Computed values

We ran r²SCAN on Zr3Te2S4 [P3m1] and found that its volume is 26.8 Å³/atom.
We ran r²SCAN on tetragonal Os₃Ni₄ [#139] and found that its volume is 12.1 Å³/atom.
When CuNi2O4 [Fd-3m] is calculated with r²SCAN, the volume is 9.5 Å³/atom.
When Ta2Nb [Fmmm] is calculated with r²SCAN, the volume is 18.0 Å³/atom.
When Hf3CdN [Pm-3m] is calculated with r²SCAN, the volume is 17.4 Å³/atom.
We ran PBEsol on orthorhombic Pd₅TcSc₆ [#65] and found that its volume is 17.1 Å³/atom.
When monoclinic FePrGe₂O₇ [#14] is calculated with r2SCAN+U, the volume is 12.8 Å³/atom.
We ran r²SCAN on orthorhombic NbErN₂ [#62] and found that its volume is 12.3 Å³/atom.